Simulation summary

At the r2SCAN+rVV10//rev-vdW-DF2 level, SiH2CH3 adsorbed on Si-terminated PtSi(011) (axes b < a < c) precovered with 3.8 CH3 per nm² (1.58 nm² cell) (remark: the same calculation in rev-vdW-DF2 missed its lab check on clean surfaces) shows a formation energy relative to CH4(g), SiH4(g) and H2(g) of -0.85 eV and a shift in adsorption energy vs. the clean surface (positive if weaker) of 0.07 eV. At the r2SCAN ΔSCF level, an O atom (of a hydroxyl; neighbours Zn at 2.03 Å (which has 5 O), Zn at 2.19 Å (3 O), Zn at 2.19 Å (5 O); H at 0.977 Å; 0.98 Å from the defect) at interstitial H (charge -1; as a hydroxyl; nearest metals Zn at 2.5 Å, Zn at 2.6 Å, Zn at 2.7 Å, Zn at 2.7 Å and Zn at 2.8 Å) in In-Zn-O in the amorphous phase (In:Zn at. ratio 1:3) (remark: a learned potential made the glass; it may ionize in a larger cell; metals trap two of the electrons, and in HSE06 such forms are almost never as stable as charge +1; includes a lasting rearrangement of the glass; without the cell's charged background, about 0.2 eV higher per unit of positive charge) shows an O 1s chemical shift in binding energy, referenced to the average of all O sites in the defect-free film of 1.01 eV. At the RPBE//rev-vdW-DF2 level, the reaction Al(EtCp)* → Al* + (EtCp)* on Al/Ru-terminated RuAl(110) (remark: this method puts whole depositions too far uphill) shows a ΔEr (each adsorbed species calculated separately) of 0.41 eV. At the r2SCAN+rVV10 level, Re/Rh(100) (single adatom) (remark: the adatom is metastable, as it's lower once it enters or rearranges the surface) shows a minimum adatom–Rh distance in the ground-state adsorption geometry of 2.37 angstrom, a Δz from the clean surface's topmost atom, at the most stable binding site of 1.44 angstrom, a QTAIM (Bader) charge at the minimum-energy site of 0.44 e and an absolute value of the Hirshfeld-projected spin moment on the adatom, most stable site of 0.94 μ_B. According to harmonic transition-state theory on optB88-vdW//rev-vdW-DF2, N2H4(ads) → 2 NH2(ads) on Mo(110) with 6.2 preadsorbed I atoms per nm² (1.12 nm² cell) (remark: the same calculation in rev-vdW-DF2 missed its lab check on clean surfaces' barriers; only an estimate, as no saddle converged) has a log₁₀ of the forward rate constant kf (s⁻¹) at 200 °C of 7.4, a log₁₀ of the forward rate constant kf (s⁻¹) at 300 °C of 8.5, a log₁₀ of the forward rate constant kf (s⁻¹) at 400 °C of 9.3 and a log10 of the reverse rate constant in s⁻¹ at 300 °C, per site at unit coverages of -14.1. At the r2SCAN level, an O atom (of a hydroxyl; neighbours In at 2.10 Å (which has 6 O), Zn at 2.11 Å (4 O), Zn at 2.43 Å (5 O); H at 0.968 Å; 0.97 Å from the defect) at interstitial H (charge +1; as a hydroxyl; nearest metals Zn at 2.5 Å, In at 2.6 Å, Zn at 2.6 Å, Zn at 2.6 Å and In at 3.0 Å) in In-Zn-O in the amorphous phase (In:Zn at. ratio 1:2) (remark: not checked against measurements; a learned potential made the glass; includes a lasting rearrangement of the glass; without the cell's charged background, about 0.2 eV higher per unit of positive charge; with the core hole its sign may differ) shows a ΔEB(O 1s, initial state) with respect to the pristine-film O average of 0.55 eV and an O 1s binding energy shift in the initial-state approximation, relative to the same atom without the defect of 0.88 eV. At the HSE06 on r2SCAN geometries level, an O atom (bonded to 2 In and 2 Zn; to 3 In and 1 Zn without the defect; 3.34 Å from the defect) at an O vacancy (charge 0; the missing O was bonded to 4 In; nearest metals In at 1.8 Å, In at 2.0 Å, In at 2.4 Å, In at 2.7 Å and In at 3.9 Å) in non-crystalline In–Ga–Zn oxide with [In]:[Ga]:[Zn] = 10:1:1 (remark: such values missed their lab check; a learned potential made the glass) shows a ¹⁷O quadrupolar coupling constant C_Q of -2.78 MHz. According to rev-vdW-DF2, an ordered monolayer of the amine C8H19N (R-NH2 → RNH2*, R = octyl) on bare RuO2(110) (remark: not checked against measurements; r2SCAN+rVV10's magnetism here may be an artefact; a small difference, which magnifies errors; at one density or more, without spin, though the layer may be magnetic) has an incremental reaction energy per added molecule (2.55 → 3.40 nm⁻², negative if exothermic) of -1.7 eV and an incremental reaction energy per added molecule (3.40 → 5.10 nm⁻², negative if exothermic) of -0.9 eV. According to r2SCAN, an O atom (bonded to 1 In, 1 Ga and 2 Zn; 3.47 Å from the defect) (the lower in coupling of 2 such) at an O vacancy with one H 3.6 Å away (charge -1; as H on metal; the missing O was bonded to 4 Zn; the metals nearest to the vacant site are Zn at 1.6 Å, In at 1.6 Å, Zn at 1.9 Å, Zn at 3.3 Å and Zn at 3.5 Å) in non-crystalline In–Ga–Zn oxide with [In]:[Ga]:[Zn] = 1:3:6 (remark: such values missed their lab check; a learned potential made the glass; metals trap two of the electrons, and in HSE06 such forms are almost never as stable as charge +1; the sign means little, as η is near 1) has a ¹⁷O quadrupolar coupling constant C_Q of -2.93 MHz and a quadrupole asymmetry parameter η of 0.95. At the LAK on r2SCAN geometries level, an O atom (bonded to 3 Ga; 2.59 Å from the defect) at an O vacancy with one H 3.4 Å away (charge +1; as H on metal; the missing O was bonded to 1 In and 3 Ga; the metals nearest to the vacant site are Ga at 1.8 Å, Ga at 2.0 Å, Ga at 2.2 Å, In at 2.7 Å and Ga at 3.3 Å) in In-Ga-O in the amorphous phase (In:Ga at. ratio 1:2) (remark: such values missed their lab check; a learned potential made the glass; the sign means little, as η is near 1) shows a ¹⁷O quadrupolar coupling constant C_Q of -4.03 MHz. At the RPBE//r2SCAN+rVV10 level, the reaction N-H* + TiF4 → N-TiF3* + HF (first ligand exchange) on (0001) face of β-Si3N4 bearing 6.0 NH2 and 6.0 NH per 100 Å² (1.50 nm² cell) (remark: not checked against measurements) shows a pre-reaction adsorption energy (negative = energetically favorable) of -0.14 eV, an E_rxn (non-interacting reactants to non-interacting products) of 0.85 eV, a ΔE_rxn (separated reactants → separated products, best site found) of 1.29 eV, a relative energy of the adsorbed product state before desorption (separated reactants = 0) of 1.00 eV and an energy change on desorption of the product molecule (adsorbed → gas) of -0.15 eV. According to DD-PBE0 on HSE06 geometries, a nearest-neighbor Zn_Ga–Mn_Ga pair in GaN (charge -1, spin 2, about Cs symmetry, nucleus: Zn with 4 N at 2.02 to 2.09 Å, part of the defect, 3.11 Å from the atom with the most spin) (remark: the isotropic part lacks core polarization) has an a_iso(⁶⁷Zn) of 2.45 MHz and an axial hyperfine parameter b(⁶⁷Zn) (where A∥ = a + 2b) of -0.12 MHz. According to r2SCAN+rVV10, the reaction Ta(NtBu)(NEt2)3 → Ta(NtBu)(NEt2)2* + NEt2* (dissociative adsorption) on bare α-Al2O3(0001) (1.37 nm² cell) (remark: charges from the smooth valence density) has a total atomic charge from Bader analysis of the atoms that came from the gas, at the TS of -0.09 e and a total Bader charge of the incoming gas-phase atoms with the products adsorbed of -0.14 e. At the r2SCAN+rVV10 level, a surface O atom (bonded to H and Ga, and to Ga of the adsorbate; donating an H bond to O; 0.5 Å below the adsorbate-free surface's top heavy atom; one of 2 alike) beside the adsorbed product of the step O-H* + O-GaMe2* → (O)2GaMe* + CH4 (earlier: GaMe3 binds at O-H and loses Me as CH4) on hydroxylated β-Ga2O3(010), with 5.8 terminal OH and 5.8 bridging OH per nm² (coverage 0.73 per nm²) (remark: the product may have lower forms) shows an interatomic distance between bonded O and H atoms of 0.97 angstrom, an interatomic distance between bonded O and Ga atoms of 1.90 angstrom, a distance from surface O to the bonded Ga atom of the adsorbate of 2.02 angstrom and a donated H-bond length (H···O) of 1.96 angstrom. According to PBEsol + Landauer transport, the bcc V(110) / fcc Ir(111) junction (listed from the bottom up, matched at 15:14 surface cells, strained by up to 1.8%, close-packed rows parallel) (remark: the same calculation in r2SCAN missed its lab check; an idealized interface; its magnetic state is unsure) has a specific resistance, ↑ spin channel only of 1.38 fΩ m² and a specific resistance for spin-down electrons of 1.38 fΩ m². According to HSE06-D3(BJ)//r2SCAN+rVV10, the reaction SiH2(g) + H* → SiH3* (insertion in a surface bond) at a surface In atom on hydrogen-terminated InN(0001) surface (H on three top atoms in four, 1.30 nm² cell) (remark: not checked against measurements; a structure isn't fully relaxed; the path's product lies well above the lowest) has an E(product) − E(separated reactants) of -2.19 eV. At the PBEsol on rescaled r2SCAN geometries level, an unsupported (10-10) film with a thickness of 0.76 nm, made of Ti (P6_3/mmc, no. 194) (6 atomic layers, both faces Ti-terminated and cut 0.85 Å above the next layer, 300 K, current along [0001]) (remark: not checked against measurements; a lower magnetic state may have been missed; the relaxation wasn't fully converged; functionals differ widely on its moments) shows a Sharvin conductance per unit width with EF shifted by -0.2 eV of 3.12 G₀/nm, a Sharvin conductance per unit width with EF shifted by -0.1 eV of 4.91 G₀/nm, a Sharvin conductance per unit width with EF shifted by +0.1 eV of 8.83 G₀/nm and a Sharvin conductance per unit width with EF shifted by +0.2 eV of 9.88 G₀/nm. According to B2GP-PLYP-D3(BJ)//ωB97X-D3(BJ), the gas-phase ion-pair formation e⁻ + Co(vtms)(CO)(NO) → Co(CO)(NO)⁻ + SiMe3(vinyl)⁺ + e⁻ (vtms: vinyltrimethylsilane) (remark: not checked against measurements) has a thermodynamic energy threshold E_thr at 0 K of 9.32 eV. At the r2SCAN+rVV10//rev-vdW-DF2 level, the reaction Al(CH3)2Cl* → Al(CH3)2* + Cl* on Al-terminated θ-CuAl2(001) precovered with 2.2 hfac per nm² (1.83 nm² cell, hfac: hexafluoroacetylacetonate) (remark: the same calculation in rev-vdW-DF2 missed its lab check on clean surfaces' barriers; the layer has a lower arrangement that the search missed; the surface itself rearranges; counts from the reactant's rearranged layer; the top may be too high, as its layer is in a higher form than the reactant's; the search may have missed a lower arrangement of the layer; any barrier to entering the layer is left out) shows a transition-state energy referenced to the vapour-phase reactant of -0.73 eV. At the PBEsol level, the band of the C-C stretch of CH2 bonded to two C (mixed with the rock of CH2 bonded to two C; the 2nd highest in wavenumber of 4 such; one mode per cell) at the reacting site after the step O-H* + Ir(EtCp)(cod) → O-Ir(cod)* + EtCpH (cod = 1,5-cyclooctadiene) on Q³ α-cristobalite SiO2(101) surface (4.9 SiOH nm⁻²) (1.6 nm² cell) (remark: another conformer than in r2SCAN+rVV10; the product may have lower forms) shows an avg. bond length (stretching bonds) of 1.526 angstrom. At the HSE06 level, one N atom replacing one O atom in amorphous In-Ga oxide (In:Ga atomic ratio 1:5) (mean over sites, Fermi level at the conduction band minimum, against ½N2 and ½O2) (remark: a learned potential made the glass; not checked against measurements, and a related check on crystals missed) shows a ΔEf (charge +1) of 5.86 eV and a ΔEf (charge -1) of 3.44 eV. At the r2SCAN on r2SCAN+rVV10 geometries level, an N atom (bonded to 2 H and C, and to Cu of the surface) of intact adsorbed aniline on bare Cu2O(111) surface (coverage 0.81 per nm²) (remark: another termination may be more stable; the surface is metastable, as it has a lower form; includes a rearrangement of the slab) shows a ground-state QTAIM charge of N of -1.22 e, a QTAIM charge of N in the presence of the core hole, including the hole's charge of -1.28 e and a ΔN_Bader of the adsorbate (core-hole state minus ground state, overestimates charge transfer) of 0.26. At the PBEsol ΔSCF on r2SCAN+rVV10 geometries level, a C atom (bonded to 3 H and N; C-N 1.42 Å) of intact adsorbed Ta(NMe2)5 on hydroxylated monoclinic ZrO2(-111), with 4.5 bridging OH per nm² (coverage 0.75 per nm²) (remark: its lab check passed, but had no case like this; at best metastable, as a reacted form is lower; a bond of the surface opens) shows a C 1s core ionization energy (relative to the vacuum level of the surface with no adsorbate, calibrated using one experimental peak) of 289.72 eV. At the r2SCAN+rVV10 level, the TiN/o-Hf0.5Zr0.5O2/TiN stack in short circuit ((001)-oriented Pca2_1 film, Ti-terminated (111) electrodes) (8 cation planes thick, ordered alloy, rock-salt TiN strained to fit the film, abrupt single-domain model, polarization counted from cubic fluorite, polarized from bottom to top, with one added H atom between cation planes 3 and 4 from the bottom, one per 79 Å², neutral cell, planes counted from the interface that the polarization points away from) (remark: not checked against measurements; the film became distorted at an interface) shows an electronic density of states D(EF) in cation layer 7 of 0.094 per eV per cation and an electronic density of states D(EF) in cation layer 8 of 0.35 per eV per cation. According to DD-r2SCAN, a nearest-neighbor N_i–N_i pair in 4H-SiC (P6_3mc, no. 186) (in its lowest form at each charge) (remark: not checked against measurements) has a lowest eigenvalue of the elastic dipole tensor in charge state -2, with the Fermi level at the VBM (positive for lattice expansion) of 17.1 eV, a middle of the three eigenvalues of the elastic dipole P, charge state q = -2, Fermi level pinned at the VBM, P > 0 for expansion of 20.2 eV and a P_max(q = -2, EF = E_VBM), largest eigenvalue of the elastic dipole tensor (positive = expansion) of 47.3 eV. At the PBEsol on HSE06 geometries level, a Pd_Hf center in m-HfO2 (charge -3, spin 1/2, about C1 symmetry, nucleus: Hf with 7 O at 2.05 to 2.32 Å, 2.91 Å from the atom with the most spin) shows a local spin population from Voronoi analysis of -0.002 electrons. At the HSE06 on r2SCAN geometries level, a Ga atom (bonded to 4 O; 3.88 Å from the defect) at an O vacancy holding one H (charge +1; as H on metal; the missing O was bonded to 2 Ga and 1 Zn; nearest metals Ga at 1.7 Å, Zn at 2.0 Å, Ga at 2.5 Å, Ga at 2.8 Å and Ga at 3.2 Å) in Ga-Zn-O in the amorphous phase (Ga:Zn at. ratio 5:1) (remark: such values missed their lab check; a learned potential made the glass) shows a ⁷¹Ga C_Q of -22.5 MHz. At the r2SCAN level, an additional O atom in a-Mo36Si18N46 (mean over cells, most stable site half filled in equilibrium with ideal triplet O2 gas) (remark: not checked against measurements; a most stable site has a host atom moved to another place, and a lower one may have been missed; a learned potential made the glass) shows a base-10 logarithm of the gas pressure in bar at 25 °C of -108.8, a base-10 logarithm of the gas pressure in bar at 100 °C of -85.0 and a base-10 logarithm of the gas pressure in bar at 400 °C of -42.9. At the HSE06 level, an As_Se center in rhombohedral Bi2Se3 (R-3m, no. 166) (on the 6c site with 3 Bi neighbours at a mean 2.85 Å) (remark: spin-orbit coupling matters here, and is left out; a charge may not be stable; an unsure finite-size correction; this method missed its lab check) shows a charge-state transition level (5+/-) referenced to the VBM of 0.25 eV and a charge-state transition level (5+/-) under the CBM of 0.59 eV. At the r2SCAN level, an In atom (bonded to 6 O; 3.22 Å from the defect) at interstitial H (charge -1; as a hydroxyl; nearest metals In at 2.4 Å, In at 2.6 Å, Zn at 2.6 Å, Zn at 2.8 Å and Ga at 2.9 Å) in amorphous InGaZnO4 quenched at 270 K/ps (remark: not checked against measurements; a learned potential made the glass; it may ionize in a larger cell; metals trap two of the electrons, and in HSE06 such forms are almost never as stable as charge +1; includes a lasting rearrangement of the glass; without the cell's charged background, about 0.2 eV higher per unit of positive charge; with the core hole its sign may differ) shows a ΔEB(In 1s, initial state) with respect to the pristine-film In average of 0.09 eV and an In 1s binding energy shift in the initial-state approximation, relative to the same atom without the defect of 0.16 eV. According to PBEsol, Ca and Hf co-doped wurtzite Al0.67Sc0.33N (4.17% and 4.17% of cation sites, respectively) (stress-free, one quasi-random Al28Sc16Hf2Ca2N48 cell) (remark: the same calculation in r2SCAN+rVV10 missed its lab check) has an electromechanical coupling coefficient k_t² of 26.7 %. According to r2SCAN+rVV10, a C atom (in C8H25HfN4; bonded to 3 H and N; C-N 1.45 Å; one of 4 alike) of reacted Hf(NMe2)4 (turned into C8H26HfN4O (with H2O from the slab, on Ge and O)) on OH/H-terminated Ge(100)-(2×1) (one of each per dimer, all OH on the same side of the dimer row) (coverage 0.78 per nm²) (remark: other products may be lower) has a length of the shortest carbon–hydrogen bond of 1.09 angstrom, a longest C–H bond length of 1.10 angstrom and a height z (z = 0 at the top heavy atom of the adsorbate-free surface) of 3.4 angstrom.